Simulation summary

low-density non-crystalline InGaZnO$_{4}$ (mass density 5.53 g/cm³), Zn atom (neighbours O at 1.94, 1.99, 2.02 and 2.05 Å; nearest metal Ga at 3.07 Å; 3.26 Å from the defect) at an O vacancy (charge +1; the missing O was bonded to 2 In and 1 Ga; nearest metals In at 2.0 Å, Ga at 2.0 Å, In at 2.7 Å, Ga at 2.9 Å and Zn at 3.3 Å) by r2SCAN meta-GGA (remark: a learned potential made the glass; this form is never the stable one in HSE06) => site-projected s spin magnetisation (PAW sphere) -0.002 electrons, l = 1 projected spin population in the atom's PAW augmentation sphere -0.001 electrons, d spin density integrated over the atom's PAW sphere 0.002 electrons